Simulation summary

Compound	Symmetry	System	Theory	Remark	Result	observed
VNbTi2O8	#71	ruthenium at the titanium position (Ru_Ti), 1 of 8 replaced	r²SCAN	doubtful	lattice parameter a 5.949 Å; b lattice parameter 6.552 Å; length of lattice vector c 6.585 Å; average of the 6 shortest interatomic distances from the doping site 2.015 Å; change in average atomic volume -0.124 %	-
TaP	I41md	Te substituting for P, 1 in 18	r²SCAN	-	lattice parameter a 3.342 Å; average of the 6 shortest interatomic distances from the doping site 2.670 Å; change in average atomic volume 1.767 %	-
AlZnBaSi2	#119	cobalt at the silicon position (CoSi), with 25% cobalt	r²SCAN	-	lattice parameter a 4.392 Å; average of the 5 shortest interatomic distances from the doping site 2.419 Å; change in average atomic volume -2.731 %	-
Al2CuNi3	#123	-	r²SCAN	-	lattice parameter a 2.892 Å; length of lattice vector c 8.195 Å	-
Zn2TiO4	Imma	-	r²SCAN	-	lattice parameter a 5.890 Å; b lattice parameter 5.975 Å; length of lattice vector c 8.633 Å	-
PdPt3Te8	#12	iodine at the tellurium position (ITe) (site 1 of 3), 1 of 24 replaced	r²SCAN	-	lattice parameter a 10.95 Å; b lattice parameter 8.110 Å; length of lattice vector c 8.895 Å; average of the 3 shortest interatomic distances from the doping site 2.878 Å; change in average atomic volume 1.103 %	-
hexagonal SnMn3	-	-	r²SCAN	-	lattice parameter a 5.765 Å; length of lattice vector c 4.602 Å	a = 5.66, c = 4.53 Å (hexagonal DO19)
ordered GaP0.5As0.5	#6	tin at the phosphorus position (SnP) (site 1 of 4), 1 of 8 replaced	r²SCAN	-	lattice parameter a 6.814 Å; b lattice parameter 3.965 Å; length of lattice vector c 13.21 Å; average of the 4 shortest interatomic distances from the doping site 2.558 Å; change in average atomic volume 2.369 %	-
Ti4Zr2HfN7	#160	-	r²SCAN	-	lattice parameter a 3.109 Å; length of lattice vector c 52.94 Å	-
Ti2MoC3	Pnma	Ta substituting for Ti (site 1 of 2), 1 in 16	r²SCAN	-	lattice parameter a 6.136 Å; b lattice parameter 4.345 Å; length of lattice vector c 9.188 Å; average of the 6 shortest interatomic distances from the doping site 2.179 Å; change in average atomic volume 0.576 %	-
L12 PtNi3	Pm-3m	Zr substituting for Ni, 1 in 24	PBEsol	-	lattice parameter a 3.629 Å; average of the 12 shortest interatomic distances from the doping site 2.632 Å; change in average atomic volume 2.380 %	-
Sc6Si2C	#225	zirconium at the scandium position (ZrSc), 1 of 24 replaced	r²SCAN	-	lattice parameter a 8.760 Å; mean distance between the dopant and the closest atom 2.276 Å; change in average atomic volume -0.017 %	-
CuNiS4	-	two-dimensional structure	r²SCAN	-	lattice parameter a 5.287 Å; b lattice parameter 10.48 Å; vertical height h between the lowest and highest atoms 2.253 Å	-
hexagonal Mg3BN3	-	manganese at the boron position (MnB), 1 of 6 replaced	HSE06	-	lattice parameter a 3.536 Å; length of lattice vector c 16.28 Å; average of the 2 shortest interatomic distances from the doping site 1.790 Å; change in average atomic volume 1.348 %	-
Ti5Te4	#87	gallium at the titanium position (GaTi) (12-fold site), 1 of 15 replaced	r²SCAN	-	lattice parameter a 10.26 Å; length of lattice vector c 3.704 Å; average of the 12 shortest interatomic distances from the doping site 2.944 Å; change in average atomic volume -0.192 %	-
Na3Ba3As2Bi	P-62m	-	HSE06	-	lattice parameter a 8.275 Å; length of lattice vector c 4.892 Å; D_calc 4.807 g/cm3; mean NN distance 3.264 Å; shortest interatomic distance 3.154 Å	-
ordered Mg0.4Cd0.6S	#160	-	r²SCAN	-	lattice parameter a 4.095 Å; length of lattice vector c 50.13 Å	-
IrWHf2O8	#35	-	r²SCAN	-	lattice parameter a 6.785 Å; b lattice parameter 6.806 Å; length of lattice vector c 6.150 Å	-
Pd4MgSr2Sb3	#115	-	r²SCAN	-	lattice parameter a 4.591 Å; length of lattice vector c 10.83 Å	-
galena (PbS)	Fm-3m	Ni substituting for Pb, 1 in 16	r²SCAN	-	lattice parameter a 5.963 Å; average of the 6 shortest interatomic distances from the doping site 2.928 Å; change in average atomic volume -0.586 %	-
InCoRhTi	#119	nickel at the cobalt position (NiCo), 1 of 8 replaced	PBEsol	-	lattice parameter a 4.349 Å; length of lattice vector c 6.137 Å; average of the 8 shortest interatomic distances from the doping site 2.663 Å; change in average atomic volume 0.071 %	-
V2MnRu3	P4/mmm	-	PBEsol	not the ground state	lattice parameter a 2.988 Å; length of lattice vector c 8.837 Å; D_calc 9.682 g/cm3; mean NN distance 2.548 Å; shortest interatomic distance 2.519 Å	-
Rb2Sb2SSe3	P1	K substituting for Rb (next to 1 S and 5 Se), 1 in 8	HSE06	-	lattice parameter a 6.809 Å; b lattice parameter 6.964 Å; length of lattice vector c 7.154 Å; average of the 6 shortest interatomic distances from the doping site 3.436 Å; change in average atomic volume -1.161 %	-
W5Nb4	#139	-	r²SCAN	-	lattice parameter a 9.673 Å; length of lattice vector c 3.212 Å; D_calc 14.26 g/cm3; mean NN distance 2.761 Å; shortest interatomic distance 2.758 Å	-